crystal  space group  method  result
Mg6Ir  Cmcm  DFT-r2SCAN  volume 20 Å³ per atom
AgAuCd2  Fm-3m  DFT-r2SCAN  interband ε2 (0.5 eV) 87; interband ε2 (0.75 eV) 19; interband ε2 (1 eV) 6.9; interband ε2 (1.25 eV) 3.5; interband ε2 (1.5 eV) 2.0; interband ε2 (2 eV) 12
K6Pb2O5  P-1  r2SCAN shifted to the HSE06 gap  onset of direct absorption at 1 per μm 3.28 eV; calculated onset above band gap 0.19 eV; onset of direct absorption at 10 per μm 3.44 eV; direct absorption at 589 nm 0.00 per μm; efficiency of an ideal solar cell 0.5 μm thick by direct absorption 2.4 %
HfTaCo2Ir2Zn2  P-4m2  DFT-r2SCAN  states at Fermi level with spin-orbit coupling 0.28 per eV per atom; cohesive energy with spin-orbit coupling 5.32 eV/atom
Rb2VOF5  I4mm  r2SCAN + spin-orbit coupling  valence spin splitting 0.00 meV; conduction spin splitting 0.00 meV
Tl2CdF4  I4/mmm  DFT-r2SCAN  nearest neighbours (Cd–F) 2.20 Å; nearest neighbours (Tl–F) 2.59 Å
Rb2CeYS4  P2/m  r2SCAN+rVV10 shifted to the HSE06 gap  onset of direct absorption at 1 per μm 3.01 eV; calculated onset above band gap 0.15 eV; onset of direct absorption at 10 per μm 5.44 eV; direct absorption at 589 nm 0.00 per μm; efficiency of an ideal solar cell 0.5 μm thick by direct absorption 3.8 %
FePt5  Amm2  DFT-r2SCAN  magnetisation 0.67 T; spin polarisation at Fermi level -21 %